Computed values

DFT (r2SCAN) predicts that Ti2TaPtN (titanium tantalum platinum nitride) [P4/mmm] has a magnetic moment of 0.19 μ_B/atom.
DFT (r2SCAN) predicts that LaCo2Sb2 (lanthanum cobalt antimonide) [P4/nmm] has a resistivity–mean free path product along the worst axis of 28.4 ×10⁻¹⁶ Ω m² and a spin polarization of the current of 32 %.
DFT (r2SCAN) gives Lu2TiO5 (lutetium titanium oxide) [Pnma] an energy above the hull (EAH) of 0.0 meV/atom, a cohesive energy of 7.14 eV per atom and a crystallographic density Dx of 7.76 g/cm3.
DFT (r2SCAN) gives Y2O2(CO3) [Ama2] a me* along b of 0.87 m_0, an electron effective mass along c of 0.89 m_0 and an effective electron mass in the a direction of 2.6 m_0.